Simulation summary

## BaNi5Sb3 (Cmcm)
PBE results
net magnetic moment: 0.0 μB per atom